Computed values

| Compound | Space group | System | Method | Remark | Result |
|---|---|---|---|---|---|
| S_O defect near the amorphous HfO2/1L MoS2 interface | - | 1.2 Å from interface 1 in a-HfO2, coordinated by 3 Hf | HSE06+D3(BJ) | one site in one model; a metastable level; includes a wider rearrangement of the stack; not converged with the cell's size; this method missed its lab check | thermodynamic transition level ε(+3/+2) relative to the valence band maximum of amorphous HfO2 1.27 eV; thermodynamic transition level (+3/+2), energy below the conduction band minimum of amorphous HfO2 4.29 eV |
| amorphous In-Ga-Zn-O (In:Ga:Zn = 10:1:1) | - | O atom (bonded to 3 In; 1.74 Å from the defect) at interstitial H (charge -1; as a hydroxyl; nearest metals In at 2.3 Å, Zn at 2.4 Å, In at 2.5 Å, In at 2.7 Å and In at 2.9 Å) | LAK on r2SCAN geometries | such values missed their lab check; a learned potential made the glass; it may ionize in a larger cell; metals trap two of the electrons, and in HSE06 such forms are almost never as stable as charge +1; includes a lasting rearrangement of the glass | electric quadrupole coupling constant C_Q of the O-17 nucleus 4.28 MHz |
| N on O's site near the interface of amorphous Al2O3 on amorphous InGa3Zn2O8 | - | 0.2 Å into the amorphous InGa3Zn2O8 from interface 1, at a site bonded to 1 Al + 1 Ga + 1 Zn | HSE06 | one site in one model | net magnetic moment (spin only) in charge state +2 1 Bohr magnetons; nearest-neighbor distance of the N atom, to O, charge state +2 1.327 Å; partial charge of the nitrogen atom from intrinsic atomic orbitals, charge state +2 -0.38 e; maximum on-site spin moment from Hirshfeld partitioning, on N, charge state +2 0.58 Bohr magnetons |
| clean (111) surface of gold | - | band of the rock of CH3 bonded to Si (mixed with the antisymmetric Si-C stretch of CH3 bonded to Si; the 3rd highest in wavenumber of 3 such; 2 modes per cell) at the reacting site after the step SiMe3(NMe2) → SiMe3* + NMe2*, cell area 1.2 nm² | r2SCAN+rVV10 | the real surface's full reconstruction is left out; the product may have lower forms | portion of the band attributable to the stated motion 73 % |
| InAl3As4 | P-43m | Zr on In's site, an ordered alloy | r²SCAN | - | nearest-neighbour Zr–As distance, charge state +1 2.61 Å; Zr off-site displacement, q = +1 0.01 Å; nearest-neighbour Zr–As distance, charge state 0 2.62 Å; Zr off-site displacement, q = 0 0.01 Å |
| the gas-phase oxidative addition CoCl2 + SiH2Cl2 → Co(SiH2Cl)Cl3 | - | - | r2SCAN-D4//ωB97X-D3(BJ) | the same calculation in ωB97M-V missed its lab check on activation energies | activation enthalpy at 298 K (from separated reactants, sextet path) 301.1 kJ/mol |
| α-In2Se3-type monolayer of In2Se2Te (Se-In-Te-In-Se from the bottom) | - | in a form with sixfold metals and the middle anion off-centre, on the polar form's lattice | r²SCAN | not checked against measurements | ΔE_tot w.r.t. the polar polymorph -8.88 meV per 5-atom cell |
| ordered Hf0.5Zr0.5O2 | Pc | nitrogen substituting for oxygen, on the O sublattice with 2 Hf and 1 Zr neighbours, average bond length 2.11 Å, total magnetization 1 μB for q = +2 and 0 μB for q = +1, in a metastable structure at q = +2 | HISS + one-dimensional multiphonon theory with HSE06 coupling | the host also self-traps holes; other routes probably dominate; such values missed their lab check badly, and real capture can be far faster | direct non-radiative multiphonon capture cross-section for holes at 300 K, defect initially in charge state +1 1.7e-19 cm² |
| rhombohedral GaInZnO4 | R3m | silicon substituting for gallium, modeled as ordered, q = +1 defects at 1E20/cm³, no phonon scattering by electrons or holes | PBEsol (partly with r2SCAN force constants) + T-matrix and Boltzmann transport | the same calculation in r2SCAN missed its lab check on dopants that give free carriers; the real, disordered material conducts heat much less well | average defect scattering rate of 1.5 THz phonons from mass contrast alone 0.19 ns⁻¹ |
| reaction Ru(EtCp)(dmpd)* → Ru(dmpd)* + (EtCp)* on Ru(10-15) precovered with 11.8 H per nm² | - | 1.69 nm² cell, dmpd: 2,4-dimethylpentadienyl | harmonic transition-state theory on r2SCAN+rVV10//rev-vdW-DF2 | the same calculation in rev-vdW-DF2 missed its lab check on clean surfaces' barriers; the barrier may be far too high, as the path may not begin at the reactant's lowest pose; DFT didn't follow the whole path; may be too fast, as any rise to the separated fragments isn't counted | log10 of the forward rate constant in s⁻¹ at 200 °C -4.9; log10 of the forward rate constant in s⁻¹ at 300 °C -1.7; log10 of the forward rate constant in s⁻¹ at 400 °C 0.5; log10(s_r) at 300 °C, with s_r the reactive sticking coefficient without blocking by the layer 0.0 |
| aqueous cleavage of the Si-O bond of Si(NH2)(OH)2-OSiH3 (a cluster model of silicon oxynitride) by HO2⁻ (keeping its O-O bond) | - | associative attack at 1 molar etchant, with 3 more water molecules included explicitly | DLPNO-CCSD(T)/CBS//B3LYP-D4 plus ωB97M-V/SMD solvation | this method missed its lab check | Gibbs free energy change for forming the third intermediate (adduct) from the isolated reactants at 25 °C 1.4 kJ mol⁻¹; Gibbs free energy of the fourth transition state (Si-O bond cleavage) relative to the separated reactants at 25 °C 40.8 kJ mol⁻¹; Gibbs free energy change from the separated reactants to the product complex at 25 °C -23.7 kJ mol⁻¹ |
| α-As2Te3 | - | barium substituting for arsenic, 4i Wyckoff site, 3 Te neighbours, mean distance 2.67 Å | HSE06 | a lower state may be missing; a charge may not be stable; a further charge may be stable; this method missed its lab check | maximum stable charge state 1 e; lower limit of the stable charge states -1 e |
| amorphous In-Ga-Zn-O (In:Ga:Zn = 3:2:1) | - | In atom (bonded to 5 O; 3.78 Å from the defect) at an O vacancy (charge 0; the missing O was bonded to 1 In and 2 Ga; nearest metals Ga at 1.5 Å, Ga at 1.7 Å, In at 2.7 Å, Ga at 3.3 Å and Zn at 3.6 Å) | HSE06 on r2SCAN geometries | such values missed their lab check, which had only other elements; a learned potential made the glass; the sign means little, as η is near 1 | C_Q(¹¹⁵In) -204 MHz |
| wurtzite GaN | P63mc | hydrogen interstitial, charge state +1 | HSE06 (partly with r2SCAN force constants) + T-matrix | not checked against measurements; the defect's scattering is probably a little low; a charged defect's resonance can depend on the cell's size; rough, as an atom is too loosely held to be harmonic | frequency of the lowest phonon-scattering resonance, sharp or broad, determined from scattering phase shifts 2.7 THz |
| antipolar orthorhombic (Pbca) ZrO2 with La on 3.12% of the cation sites and Cl on 1.56% of the anion sites | - | stress-free, one quasi-random Zr31LaO63Cl cell | r2SCAN+rVV10 | not checked against measurements | total energy relative to the ferroelectric orthorhombic phase (Pca21) -16.1 meV per formula unit |
| indium gallium oxide (amorphous, 1 In per 1 Ga) | - | O atom (bonded to 2 In and 1 Ga; to 2 In and 2 Ga without the defect; 2.91 Å from the defect) at an O vacancy holding two H (charge +2; as one H on metal and a hydroxyl; the missing O was bonded to 2 In and 2 Ga; nearest metals Ga at 2.0 Å, In at 2.3 Å, Ga at 2.3 Å, In at 3.0 Å and In at 3.3 Å) | LAK on r2SCAN geometries | such values missed their lab check; a learned potential made the glass | electric quadrupole coupling constant C_Q of the O-17 nucleus 2.66 MHz |
| amorphous In-Ga-Zn-O (In:Ga:Zn = 2:1:2) | - | O atom (bonded to 2 In and 1 Zn; 2.96 Å from the defect) at an O vacancy (charge 0; the missing O was bonded to 2 In, 1 Ga and 1 Zn; nearest metals Zn at 1.5 Å, Ga at 1.6 Å, In at 2.7 Å, In at 2.7 Å and Zn at 3.2 Å) | r²SCAN | not checked against measurements; a learned potential made the glass; with the core hole its sign may differ | initial-state O 1s core-level binding energy shift relative to the O average in the defect-free film -0.41 eV; O 1s binding energy shift without final-state effects, relative to the same atom in the absence of the defect 0.27 eV |
| SiH2Cl2 adsorbed on the CO-precovered (8.6 nm⁻²), Ni/Si-terminated NiSi(111) surface | - | surface cell area 1.16 nm² | rev-vdW-DF2 | this method missed its lab check on clean surfaces; the surface itself rearranges | adsorption energy E_ads (negative = bound) -0.39 eV; change in adsorption energy relative to the clean surface (positive = weaker binding) 0.01 eV |
| CaF2 | Fm-3m | Er on Ca's site | r²SCAN | this charge state isn't settled | nearest-neighbour Er–F distance, charge state 0 2.35 Å; Er off-site displacement, q = 0 0.01 Å |
| cubic BN | - | pair made of carbon substituting for boron and carbon substituting for boron, charge -1, spin 1/2, about C1 symmetry, nucleus: C with 1 C at 1.45 Å and 3 N at 1.47 to 1.49 Å, part of the defect, 1.45 Å from the atom with the most spin | HSE06 | this charge is never the stable one | smallest-magnitude principal value of the ¹³C hyperfine tensor -15.1 MHz; A(¹³C) principal value (second largest in magnitude) -19.5 MHz; A(¹³C) principal value (largest in magnitude) -26.2 MHz; core spin-polarisation contribution to the ¹³C Fermi contact term 1.30 MHz |
| bare MgO(100) | - | ligand transfer O* + Hacnac → O-H* + acnac* (acnac = 4-iminopent-2-en-2-olate), which hands acnac to a top Mg atom (originally bonded to 5 O), 1.41 nm² cell | RPBE//r2SCAN+rVV10 | not checked against measurements | reactant adsorption energy before reaction (negative means binding) 0.07 eV; E_product − E_reactants, with the surface in its lowest-energy form found 0.16 eV |
| indium zinc oxide (amorphous, 1 In per 2 Zn) | - | O atom (of a hydroxyl; neighbours Zn at 2.00 Å (which has 4 O), Zn at 2.03 Å (4 O), Zn at 2.13 Å (4 O); H at 0.970 Å; 0.97 Å from the defect) at interstitial H (charge -1; as a hydroxyl; nearest metals Zn at 2.3 Å, In at 2.4 Å, Zn at 2.5 Å, Zn at 2.6 Å and In at 3.1 Å) | r²SCAN | not checked against measurements; a learned potential made the glass; it may ionize in a larger cell; metals trap two of the electrons, and in HSE06 such forms are almost never as stable as charge +1; includes a lasting rearrangement of the glass; without the cell's charged background, about 0.2 eV higher per unit of positive charge; with the core hole its sign may differ | initial-state O 1s core-level binding energy shift relative to the O average in the defect-free film 1.42 eV; O 1s binding energy shift without final-state effects, relative to the same atom in the absence of the defect 1.00 eV |
| isolated Sc atom on defective free-standing ML 1H-MoTe2 (one V_Te, upper Te sublayer) | - | - | rev-vdW-DF2 on r2SCAN+rVV10 geometries | the same calculation in r2SCAN+rVV10 missed its lab check | E_b at the lowest-energy site, relative to the free atom (positive = bound) 5.17 eV; ΔE_TS for atom permeation, referenced to the gas-phase atom -1.84 eV; most favorable site energy, adatom on the perfect sheet as reference -3.46 eV; E_TS for penetration vs. adatom on the pristine sheet -0.13 eV |
| amorphous In-Ga-Zn oxide (In:Ga:Zn = 2:1:1) | - | O atom (neighbours Ga at 1.83 Å (which has 4 O), Zn at 1.93 Å (5 O), In at 2.25 Å (6 O)), defect-free, quenched sample 8, 1 eV broadening, energy scale calibrated to ZnO's measured peak | r2SCAN with a full core hole | not checked against measurements; a learned potential made the glass | O K-edge absorption cross section at the 1st of 2 peaks 1.13 Mb; O K-edge absorption cross section at the 2nd of 2 peaks 0.48 Mb |